| Formula | System | Theory | Remark | Result |
|---|---|---|---|---|
| 3C-SiC (F-43m) with Bi on 3.7% of the C sites (1.8×10²¹ cm⁻³) | periodic array of neutral dopants, at the undoped r2SCAN lattice, no spin-orbit coupling | HSE06 on r2SCAN geometries | not checked against measurements | EF − E_CBM of the pure host at equal electron concentration with a homogeneous compensating background charge 0.745 eV |
| β-Ga2O3 (C2/m) with Br on 5.56% of the O sites (3.2×10²¹ cm⁻³) | periodic array of neutral dopants, site beside 3 Ga (1 of them tetrahedral), at the undoped r2SCAN lattice, no spin-orbit coupling | TASK on r2SCAN geometries | not checked against measurements; forms that distort the whole host were lower | EF − E_CBM of the pure host at equal electron concentration with a homogeneous compensating background charge 1.837 eV |
| 3C-SiC (space group F-43m) with 1.56% of the C atoms replaced by As (7.6×10²⁰ cm⁻³) | neutral dopants arranged periodically, fixed undoped r2SCAN cell, without spin-orbit interaction | r²SCAN | not checked against measurements; the Fermi level is uncertain | Fermi energy measured from the bottom of the conduction band 0.393 eV |
| InGaZnO4 (R3m) with Ge on 11.1% of the Ga sites (1.4×10²¹ cm⁻³) | crystal with Ga and Zn in separate layers, periodic array of neutral dopants, at the undoped r2SCAN lattice, no spin-orbit coupling | r²SCAN | not checked against measurements | Fermi energy measured from the bottom of the conduction band 1.341 eV |
| hexagonal ZnO (P63mc) with Zr substituting for 2.78% of the Zn atoms (1.2×10²¹ cm⁻³) | neutral dopants arranged periodically, fixed undoped r2SCAN cell, without spin-orbit interaction | HSE06 on r2SCAN geometries | not checked against measurements | EF − E_CBM of the pure host at equal electron concentration with a homogeneous compensating background charge 1.751 eV |
| Si (Fd-3m) with As on 3.12% of the Si sites (1.5×10²¹ cm⁻³) | periodic array of neutral dopants, at the undoped r2SCAN lattice, no spin-orbit coupling | TASK on r2SCAN geometries | not checked against measurements | EF − E_CBM of the pure host at equal electron concentration with a homogeneous compensating background charge 0.366 eV |
| SiGe:Sb (F-43m, [Sb] = 1.5×10²¹ cm⁻³, 6.25% of the Si sublattice) | ordered-alloy model without spin-orbit coupling, periodic arrangement of neutral dopant atoms, undoped bulk r2SCAN cell dimensions | HSE06 on r2SCAN geometries | not checked against measurements; the sampled k-points may miss some valleys | Fermi energy measured from the bottom of the conduction band 0.369 eV |
| 3C-SiC (space group F-43m) with 1.56% of the C atoms replaced by Te (7.6×10²⁰ cm⁻³) | neutral dopants arranged periodically, fixed undoped r2SCAN cell, without spin-orbit interaction | TASK on r2SCAN geometries | not checked against measurements | Fermi energy referenced to the CBM (RBA, dopant-free host, same electron density) 0.688 eV; density of states at the Fermi energy for a rigid-band model of the pristine host with equal electron density 3.7e+21 per eV per cm³ |
| InGaZnO4 (R3m) with Zr on 6.25% of the Zn sites (7.7×10²⁰ cm⁻³) | crystal with Ga and Zn in separate layers, periodic array of neutral dopants, at the undoped r2SCAN lattice, no spin-orbit coupling | r²SCAN | not checked against measurements | Fermi energy measured from the bottom of the conduction band 1.397 eV |
| In2O3 (Ia-3) with Zr on 6.25% of the In sites (1.9×10²¹ cm⁻³) | periodic array of neutral dopants, site beside 6 O, at the undoped r2SCAN lattice, site symmetry 2, no spin-orbit coupling | TASK on r2SCAN geometries | not checked against measurements; another form is close in energy, and other methods may prefer it | Fermi energy measured from the bottom of the conduction band 1.482 eV |
| R3m InGaZnO4 with 25% of the In atoms replaced by Sn (3.1×10²¹ cm⁻³) | periodically doped crystal, Ga and Zn segregated by layer, neutral dopants, cell held at the pristine r2SCAN size and shape, no spin-orbit interaction | r²SCAN | not checked against measurements | Fermi energy referenced to the CBM (RBA, dopant-free host, same electron density) 1.979 eV; density of states at the Fermi energy for a rigid-band model of the pristine host with equal electron density 3.4e+21 per eV per cm³ |
| heavily Sn-doped GaN (P6₃mc) at a doping level of 9.2×10²⁰ cm⁻³ (2.08% of Ga replaced) | neutral dopants arranged periodically, fixed undoped r2SCAN cell, without spin-orbit interaction | TASK on r2SCAN geometries | not checked against measurements | Fermi energy referenced to the CBM (RBA, dopant-free host, same electron density) 1.155 eV; density of states at the Fermi energy for a rigid-band model of the pristine host with equal electron density 1.6e+21 per eV per cm³ |